DFT results

r2SCAN+D3(BJ) gives trigonal ordered PtS₀.₆Se₁.₂Te₀.₂ (P3m1, trigonal) (+2.25% biaxial strain in the (0001) plane) a lattice constant a of 3.796 Å, a lattice constant c of 24.46 Å, a density of 9.099 g/cm³, a mean distance to the nearest neighbour of 2.509 Å, a shortest distance from S to its first shell of neighbours of 2.464 Å and a longest distance from S to its first shell of neighbours of 2.487 Å.
PBEsol predicts that orthorhombic ordered Al₀.₅In₀.₅ (Pmma, orthorhombic) has a lattice constant a of 5.076 Å, a lattice constant b of 3.129 Å, a lattice constant c of 5.362 Å, a density of 5.528 g/cm³ and a mean distance to the nearest neighbour of 3.023 Å.
r²SCAN predicts that monoclinic ordered HfMo₀.₅W₀.₅O₅ (Pm, monoclinic) (+1% biaxial strain in the (001) plane) has a lattice constant a of 6.497 Å, a lattice constant b of 3.801 Å, a lattice constant c of 7.383 Å, a density of 7.258 g/cm³, a mean distance to the nearest neighbour of 1.886 Å and a shortest distance from O to its first shell of neighbours of 1.704 Å.
PBEsol gives Li3TaSSe3 (R3m) a lattice constant a of 8.594 Å, a lattice constant c of 10.95 Å, a density of 3.348 g/cm³ and a mean distance to the nearest neighbour of 2.393 Å.